First-principles data

| Compound | Symmetry | Case | Functional | Remark | Result |
|---|---|---|---|---|---|
| zinc-blende GaAs | - | nearest-neighbor As_Ga–H_i pair, spin magnetic moments of 1 and 0 μB in charge states 0 and -1, respectively | DD-r2SCAN | one charge is never the lowest (negative U) | mass-weighted displacement ΔQ between the charge states (0/-1) 1.35 amu^½ Å; largest displacement of an atom between the charge states (0/-1) 0.05 Å |
| β-Si3N4(0001) with NH2 and NH coverages of 6.0 and 6.0 nm⁻² | - | band of the symmetric Ru-C stretch of C bonded to O and Ru (one mode per cell) at the reacting site after the step Ru(chd)(CO)3 → Ru(chd)(CO)2* + CO (chd = 1,3-cyclohexadiene), simulation cell of 1.5 nm² | rev-vdW-DF2 | the product may have lower forms | mean length of the stretching bonds 1.889 Å |
| wurtzite AlN | - | Ru_Al, charge -2, spin 3/2, about C3v symmetry, nucleus: Al with 4 N at 1.88 to 1.89 Å, 5.23 Å from the atom with the most spin | DFT-HSE06 | - | quadrupole coupling eQVzz/h of ²⁷Al -0.28 MHz; net spin on the atom (in its Voronoi cell) 0.002 electrons; net s spin on the atom (in its PAW sphere) 0.001 electrons; net p spin on the atom (in its PAW sphere) 0.001 electrons |
| cubic Y2O3 | Ia-3 | Co on Y's site, charge -2, spin 1, on the Y site with 6 O at a mean 2.28 Å, about C1 symmetry | r2SCAN on HSE06 geometries | - | net spin on all the Co atoms 2.04 electrons; net spin on all the O atoms 0.03 electrons; net spin on all the Y atoms -0.08 electrons |
| rutile TiO2 | P42/mnm | Mo on Ti's site, charge +1, spin 1/2, about Cs symmetry, nucleus: Ti with 6 O at 1.93 to 2.01 Å, 3.61 Å from the atom with the most spin, mean of 2 alike | DD-PBE0 on HSE06 geometries | its structure isn't quite that of the measured centre | net spin on the atom (in its Voronoi cell) 0.014 electrons |
| unfunctionalized TiN(100) | - | ordered monolayer of the carboxylic acid C8H8O2 (R-COOH → RCOO* + ½ H2, R = benzyl), coverage 3.74 molecules nm⁻², 1 per surface cell | BEEF-vdW on rev-vdW-DF2 geometries | not checked against measurements | reaction energy per molecule (from the uncoated surface and the gas, negative if favourable) -2.33 eV; work function of the uncoated surface 3.15 eV |
| WC | P-6m2 | random substitution of tungsten by titanium, 11.8 defects per 100 lattice sites, i.e. 24% of the W sublattice, static lattice, directionally averaged | r2SCAN + Kubo-Greenwood on PBEsol geometries | - | residual resistivity 111 μΩ cm; residual resistivity per defect concentration 9.4 μΩ cm per % of sites |
| amorphous Ga-Zn oxide (Ga:Zn = 1:1) | - | Zn atom (bonded to 4 O at 1.85 to 2.41 Å), defect-free, quenched sample 8 | HSE06 on r2SCAN geometries | such values missed their lab check; a learned potential made the glass | quadrupole coupling C_Q of ⁶⁷Zn 41.7 MHz |